First-principles data

Within r2SCAN+rVV10, PdS2Se4Ta2 [C2/m, #12] is found to have a magnitude of C_Q(S) of 11.5 MHz and a highest-frequency S NQR line of 6.38 MHz.
Within r2SCAN, O6PaPb2V [P21/c, #14] is found to have an electron effective mass for density of states calculations of 4.4 m0, an effective density of states at the conduction band edge at room temperature of 2.3e+20 cm⁻³, an E(next same-spin CB) − E(lowest CB) of 0.33 eV, a hole effective mass m_h* of 15 m0, a valence-band density-of-states effective mass of 14 m0 and an effective density of states in the valence band at room temperature of 1.4e+21 cm⁻³.
Within r2SCAN, In2RhZr [Cmcm, #63] is found to have a stiffness matrix element C44 of 64.8 GPa, a stiffness matrix element C55 of 79.4 GPa and a stiffness matrix element C66 of 51.5 GPa.
AgBaLa2 [P4mm, #99] was studied in r2SCAN, where its real permittivity ε′ at 633 nm equals -8.4 and its ε_2 at 633 nm equals 15.
C20H30Se [C2, #5] was studied in r2SCAN+rVV10 shifted to the HSE06 gap, where its E_onset (direct absorption, α = 1/μm) equals 4.80 eV, its theoretical offset of the absorption onset above the band gap equals 0.03 eV, its E_onset (direct absorption, α = 10/μm) equals 4.87 eV, its direct contribution to the absorption coefficient at 589 nm equals 0.00 per μm and its limiting efficiency of a 0.5-micrometre-thick solar cell based on the direct absorption spectrum equals 0.0 %.
The 119Sn Mössbauer parameters of NiPSn [P21/c, #14] was studied in r2SCAN, where its Sn Mössbauer isomer shift with respect to CaSnO3 or SnO2 equals 2.19 mm/s, its electric quadrupole splitting at the tin nucleus equals -0.65 mm/s, its principal EFG component V_zz at the Sn site equals 7.35 ×10²¹ V/m² and its EFG asymmetry (Sn) equals 0.61.
Within r2SCAN, Y2MgRh4Ge3 [P-4m2] is found to have a formation enthalpy of -0.88 eV atom⁻¹.
Within r2SCAN, AuCaLaRh [Amm2, #38] is found to have an interband contribution to ε_2 at 3 eV of 11 and an interband contribution to ε_2 at 5 eV of 5.7.
Al3La2 [Cmce, #64] was studied in r2SCAN, where its shear modulus μ equals 31.3 GPa, its Young modulus equals 79.7 GPa, its Poisson's ratio equals 0.27, its theoretical density equals 4.64 g/cc, its bulk modulus (K) equals 58.0 GPa and its Ranganathan–Ostoja-Starzewski anisotropy index equals 0.19.
Ba2Ga5Zn3 [Ibam, #72] was studied in r2SCAN, where its principal EFG component V_zz at the Ba site equals 3.98 ×10²¹ V/m², its EFG asymmetry (Ba) equals 0.05, its magnitude of C_Q(Ba) equals 22.7 MHz and its highest-frequency Ba NQR line equals 11.4 MHz.
Within r2SCAN+U, Ni13O42Sr18 [P1, #1] is found to have a net magnetic moment μ of 0.05 Bohr magnetons per atom.
Within r2SCAN+U, Fr2NaCeI6 [Fm-3m] is found to have a number of electrons in occupied 5d states per Ce atom of 1.8, a number of electrons in occupied 4f states per Ce atom of 1.2, a VBM-referenced center of mass of the occupied Ce 4f partial DOS of -0.11 eV, a number of electrons in occupied 5p states per I atom of 5.5 and a VBM-referenced center of mass of the occupied I 5p partial DOS of -1.56 eV.
Within r2SCAN, ThMg2 [Fd-3m] is found to have an interband contribution to ε_2 at 3 eV of 5.9 and an interband contribution to ε_2 at 5 eV of 3.0.
Cl3NdO12 [P63/m, #176] was studied in r2SCAN, where its effective mass of conduction electrons within the a–b plane equals 2.0 m0 and its electron effective mass along the c axis equals 0.74 m0.
Within r2SCAN, GaMoSc [Imma, #74] is found to have a stiffness matrix element C11 of 261 GPa, a stiffness matrix element C12 of 70.9 GPa, a stiffness matrix element C13 of 104 GPa, a stiffness matrix element C22 of 206 GPa, a stiffness matrix element C23 of 102 GPa and a stiffness matrix element C33 of 212 GPa.
Within r2SCAN+U, Bi12CoO20 [I23, #197] is found to have a bulk/shear modulus ratio of 1.96, a compressional wave velocity of 3.38 km s⁻¹, a shear sound velocity of 1.86 km s⁻¹, a mean sound speed of 2.07 km s⁻¹, a Θ_D of 245 K and a minimum lattice contribution to the thermal conductivity of 0.62 W/mK.
Within r2SCAN+rVV10, C2H13B11KNO [C2/m, #12] is found to have a shear modulus μ of 7.1 GPa, a Young modulus of 18.4 GPa, a Poisson's ratio of 0.30, a theoretical density of 1.36 g/cc, a bulk modulus (K) of 14.6 GPa and a Ranganathan–Ostoja-Starzewski anisotropy index of 2.6.
Ca3InGa2 [P4/mmm] was studied in r2SCAN, where its avg. Bader charge (Ca) equals 1.30 e, its avg. Bader charge (In) equals -1.22 e and its avg. Bader charge (Ga) equals -1.34 e.
C6H4Br2ClN [P21/c, #14] was studied in HSE06, where its theoretical E_g equals 4.09 eV.
Within r2SCAN, CuRhTiZn [F-43m, #216] is found to have an interband contribution to ε_2 at 3 eV of 23 and an interband contribution to ε_2 at 5 eV of 7.7.
SrAgP3O9 [P-1] was studied in r2SCAN, where its bulk modulus K equals 59 GPa.
IIrLa [P-3m1, #164] was studied in r2SCAN+rVV10, where its density of states at the Fermi level equals 0.23 per eV per atom.
Within r2SCAN+rVV10, Y7MnCl12 [R-3] is found to have a maximum sphere-projected spin moment of 2.78 μB.
Within r2SCAN, AuCaZn [Pnma, #62] is found to have a V/N of 21.1 A^3/atom.
Cl3NbO [P42/mnm, #136] was studied in r2SCAN+rVV10, where its magnitude of C_Q(O) equals 0.412 MHz and its highest-frequency O NQR line equals 0.119 MHz.
Ca2NiMnCm2O8 [Cm, #8] was studied in r2SCAN+U, where its V/N equals 12.3 A^3/atom.
Co4Ga5Mg [P4/mmm, #123] was studied in r2SCAN, where its net magnetic moment μ equals 0.00 Bohr magnetons per atom.
Within r2SCAN, Ba4C4F2MgN8 [P21/c, #14] is found to have a number of electrons in occupied 5p states per Ba atom of 5.9, a VBM-referenced center of mass of the occupied Ba 5p partial DOS of -11.61 eV, a number of electrons in occupied 2p states per C atom of 2.0, a VBM-referenced center of mass of the occupied C 2p partial DOS of -4.79 eV, a number of electrons in occupied 2p states per N atom of 4.1 and a VBM-referenced center of mass of the occupied N 2p partial DOS of -3.03 eV.
Within r2SCAN, Mg11Pt8Y17 [Pmmm, #47] is found to have an Y 4d PDOS at E_F (states/eV/Y atom) of 1.00 and a Pt 5d PDOS at E_F (states/eV/Pt atom) of 0.13.
Within r2SCAN, FeH6NaSr [F-43m, #216] is found to have a maximum sphere-projected spin moment of 0.83 μB.
Within r2SCAN, MgPtZn2 [Fm-3m, #225] is found to have a spectral reflectance R(λ) at 450 nm of 32 %, a spectral reflectance R(λ) at 550 nm of 71 %, a spectral reflectance R(λ) at 633 nm of 88 % and a spectral reflectance R(λ) at 650 nm of 89 %.
Co9MoTa2 [P4/mmm, #123] was studied in r2SCAN, where its L* (CIELAB colour) equals 85, its redness (a*) equals 0.00, its CIELAB yellow-blue coordinate b* equals 0.00 and its C* equals 0.00.